* tetragonal GeSiO4 [I41md]: HSE06@PBE calculated E_gap 5.0 eV
* C54 titanium disilicide [Fddd], [100] axis strained by +1.5%, remaining dimensions unchanged: optB88-vdW calculated E_gap 0.0 eV; vs experiment: unstrained TiSi2 (face-centred orthorhombic, Fddd): band gap = 0 eV (a metal, no gap)
* monoclinic PdTaNbS6 (palladium tantalum niobium sulfide) [Cm], +1.5% uniaxial deformation along [010]: PBE+D3(BJ) calculated E_gap 0.0 eV
* rhombohedral NbLi2AsO6 [R3]: LDA calculated E_gap 3.1 eV
* Ti3N2O3 [Cmc21]: SCAN calculated E_gap 2.1 eV
* tetragonal InAlN2 (indium aluminum nitride) [P4/mmm]: GGA-PBE calculated E_gap 1.3 eV; vs experiment: Al0.5In0.5N (alloy, wurtzite, P63mc): optical gap = 2.56 eV (film, sputtered on sapphire, degenerate n-type 10^20-10^21 cm-3, Burstein-Moss shifted)
* fluorite-type platinum dialuminide [Fm-3m], cell parameters taken from PtGa2: GGA-PBEsol calculated E_gap 0.0 eV; vs experiment: unstrained PtAl2 (Fm-3m): band gap = 0 eV (a metal, no gap)
* trigonal Ti3Mo3Al2C4 (titanium molybdenum aluminum carbide) [P3m1], P = 7.5 GPa: GGA-PBEsol calculated E_gap 0.0 eV